{"formula": "4H-SiC", "sg": "P63mc", "case": "B on C's site next to Be on Si's site, 4H polytype, charge -2, spin 1/2, on the hexagonal site of Si and the quasi-cubic site of C, about Cs symmetry", "xc": "r²SCAN on HSE06 geometries", "net spin on all the B atoms [electrons]": 0.49, "net spin on all the Be atoms [electrons]": 0.16, "net spin on all the C atoms [electrons]": 0.25, "net spin on all the Si atoms [electrons]": 0.10}
{"formula": "h-boron nitride", "sg": "P6_3/mmc", "case": "vacancy–N complex (Va_{B}–N_{B}), in the -2 charge state with spin 1/2, roughly C1 point symmetry, at the measured lattice", "xc": "DD-PBE0 on HSE06 geometries", "net spin on all the B atoms [electrons]": 0.19, "net spin on all the N atoms [electrons]": 0.81}
{"formula": "cubic diamond (carbon)", "case": "N–B complex (N_{C}–B_{C}), -1 charge state, S = 1/2, symmetry close to Cs", "xc": "r²SCAN on HSE06 geometries", "net spin on all the B atoms [electrons]": 0.00, "net spin on all the C atoms [electrons]": 0.80, "net spin on all the N atoms [electrons]": 0.20}